DFT results

| Compound | Space group | Case | Theory | Remark | Result |
|---|---|---|---|---|---|
| NbN | Fm-3m | under a constant hydrostatic tension of 2 GPa, in tension along [111], other stresses relaxed, stress and strain counted from the hydrostatic state | DFT (r2SCAN) | in r2SCAN the structure is unstable, or nearly so, even before it's strained | true stress at 1% tensile strain 1.79 GPa; true stress at 2.5% tensile strain 4.69 GPa; true stress at 5% tensile strain 9.99 GPa; true stress at 7.5% tensile strain 14.4 GPa; true stress at 10% tensile strain 18.0 GPa; true stress at 12.5% tensile strain 20.0 GPa |
| BeSe | #216 | [111] tensile deformation with full transverse and shear relaxation | DFT (r2SCAN) | - | true stress at 13.8% tensile strain 12.5 GPa; true stress at 15% tensile strain 12.1 GPa |
| RuO2 | #136 | rutile-type, pulled along [110] with all other stress components at zero | DFT-PBEsol | - | true stress at 1% tensile strain 4.37 GPa; true stress at 2.5% tensile strain 10.4 GPa; true stress at 3.8% tensile strain 14.8 GPa |
| Mo | Im-3m | ordered alloy with Ag on 1 of 16 Mo sites, neutral Mo15Ag cell of symmetry Pm-3m, in tension along [100], other stresses relaxed | DFT (r2SCAN) | - | true stress at 12.5% tensile strain 23.1 GPa; true stress at 13.8% tensile strain 22.4 GPa; true stress at 15% tensile strain 22.0 GPa |